According to DFT-HSE06, W2MoCrN4 in P-62m (remark: doubtful) has a largest spin moment on one atom of 2.306 μB.
According to DFT-PBEsol, the (100) surface of ErNi2Ge2 in I4/mmm (4.0 Å film) has a largest spin moment on one atom of 2.458 μB.
At the r2SCAN+rVV10 level, MnSbS2Cl in Pnma (remark: not the ground state) shows a largest spin moment on one atom of 4.492 μB.
According to DFT-r2SCAN, BaMnAs2O8 (100) in C2/m (thickness t = 12.1 Å) (remark: not the ground state) has a largest spin moment on one atom of 2.597 μB.
According to DFT-PBEsol, a neutral Al vacancy in In2Al2NP3 in Pmm2 (32-atom cell) has a largest spin moment on one atom of 0.093 μB.
According to PBEsol+SOC, PrC3O6H3 in R3m has a largest spin moment on one atom of 1.849 μB and a largest orbital moment on one atom, in size of 1.134 μB.
According to DFT-r2SCAN, Cu4ZnCdO8 in F-43m has a largest spin moment on one atom of 0.941 μB and an energy of mixing from Cu2ZnO4 and Cu2CdO4 in the Fd-3m structure of -47.49 meV/atom.
According to DFT-HSE06, Cd8AlZn15S24 in P3m1 (remark: doubtful) has a largest spin moment on one atom of 0.000 μB.
At the DFT-PBEsol level, SrCaCu2F8 in I-4 shows a largest spin moment on one atom of 0.715 μB.
According to DFT-r2SCAN, corundum-type vanadium(III) oxide (10-11) in R-3c (thickness t = 6.0 Å) has a largest spin moment on one atom of 1.857 μB.
According to DFT-PBEsol, a Cr substitutional on Cu (Cr_Cu) in tetragonal SrCuO2 (1 of 8 replaced) (remark: doubtful: differences from other cells or methods may come from unequal k-meshes, smearings or other settings) has a largest spin moment on one atom of 2.112 μB.
According to BLYP, Y2MnS4 in I4_1/amd has a largest spin moment on one atom of 4.265 μB.
According to DFT-r2SCAN, K2Pd2CoS4 (110) in Fmmm (thickness t = 10.5 Å) has a largest spin moment on one atom of 1.826 μB.
At the DFT-PBEsol level, an O substitutional on F (O_F) (site 1 of 2) in Rb3SbF6 in R3 (1 of 24 replaced) (remark: doubtful: differences from other cells or methods may come from unequal k-meshes, smearings or other settings) shows a largest spin moment on one atom of 0.192 μB.
According to DFT (LDA), β-nickel(II) pyrophosphate (remark: not the ground state) has a largest spin moment on one atom of 1.614 μB.
According to MS0, Si31Cl in R3m (remark: doubtful: the moment doesn't fit the electron count, so bands are partly filled on this k-mesh) has a largest spin moment on one atom of 0.044 μB.